Ca2Cu3Ge (No. 194), tin on the germanium site, substituted fraction x = 1/6 by PBEsol => ΔE_sub 0.17 eV
Zr2ZnSi (No. 5), hafnium on the zirconium site (next to 3 Si and 4 Zn), substituted fraction x = 1/14 by vdW-DF-cx (remark: doubtful: it includes the strain energy of another functional's geometry) => ΔE_sub 0.15 eV
Ba2N2At (P-1), Ca substituting for Ba, 1 in 12 by PBEsol => ΔE_sub 0.47 eV
BaAu3Si (No. 11), tin on the silicon site, substituted fraction x = 1/6 by r2SCAN+SOC (remark: doubtful: it includes the strain energy of another functional's geometry) => ΔE_sub 0.23 eV
ScSbO4 (C2/c), N substituting for O (next to 2 Sb and 1 Sc), 1 in 16 by PBEsol => ΔE_sub 4.77 eV
palladium(II) selenide (No. 84), yttrium on the palladium site (site 1 of 3), substituted fraction x = 1/16 by r2SCAN => ΔE_sub -3.46 eV
CsCl-type PdIn, calcium on the palladium site, substituted fraction x = 1/16 by TM (remark: doubtful: it includes the strain energy of another functional's geometry) => ΔE_sub 1.52 eV
zinc telluride (No. 181), arsenic on the zinc site, substituted fraction x = 1/12 by r2SCAN => ΔE_sub 2.26 eV
orthorhombic calcium titanate, zirconium on the titanium site, substituted fraction x = 1/8 by TM (remark: doubtful: it includes the strain energy of another functional's geometry) => ΔE_sub -0.35 eV
pyrite-type zinc peroxide, arsenic on the zinc site, substituted fraction x = 1/16 by PBEsol => ΔE_sub 3.28 eV
Al7P2As5 (No. 119), zinc on the aluminum site (site 2 of 4), substituted fraction x = 1/14 by r2SCAN+D3(BJ)-ATM+SOC (remark: doubtful: it includes the strain energy of another functional's geometry) => ΔE_sub 1.55 eV
SrTa4O11 (No. 182), iridium on the tantalum site (site 2 of 2), substituted fraction x = 1/8 by MACE-MPA-0 (machine-learned potential) => ΔE_sub 8.37 eV
ikunolite (Bi4S3) (No. 166), phosphorus on the sulfur site (6-fold site), substituted fraction x = 1/12 by r2SCAN+D3(BJ) => ΔE_sub 1.05 eV
V3Co2Ga2 (No. 166), tantalum on the vanadium site (next to 4 Co, 6 Ga and 4 V), substituted fraction x = 1/12 by r2SCAN (remark: doubtful) => ΔE_sub 0.83 eV
KNa2Au3As2 (No. 166), strontium on the sodium site, substituted fraction x = 1/8 by PET-OMat-S (machine-learned potential) => ΔE_sub -0.88 eV
Ge3SiC (No. 8), phosphorus on the carbon site (next to 3 Ge and 1 Si), substituted fraction x = 1/6 by PBEsol => ΔE_sub -1.41 eV
BeZnTe2 (Cm), Cu substituting for Zn (site 2 of 2), 1 in 8 by HSE06 (remark: doubtful: it includes the strain energy of another functional's geometry) => ΔE_sub 1.46 eV
SrCu2SnSb2 (No. 164), germanium on the antimony site, substituted fraction x = 1/8 by r2SCAN => ΔE_sub 0.55 eV
BaCaRh2Ge2 (P4mm), Sb substituting for Ge (site 2 of 2), 1 in 8 by r2SCAN+SOC => ΔE_sub 0.05 eV
LaCuIn (P31m), Ga substituting for In, 1 in 9 by HSE06 => ΔE_sub 0.10 eV
TaNbW2C3 (No. 160), nitrogen on the carbon site (site 3 of 3), substituted fraction x = 1/12 by SOGGA (remark: doubtful: it includes the strain energy of another functional's geometry) => ΔE_sub -0.89 eV
312 MAX phase Zr3C2Sn, scandium on the zirconium site (3-fold site), substituted fraction x = 1/18 by HSE06 (remark: doubtful) => ΔE_sub 0.11 eV
Ni2In3 (P-3m1), Na substituting for Ni, 1 in 12 by MS-B86bl (remark: doubtful: it includes the strain energy of another functional's geometry) => ΔE_sub 1.73 eV
MgBi2O6 (P42/mnm), Ag substituting for Bi, 1 in 8 by r2SCAN+rVV10 => ΔE_sub 5.41 eV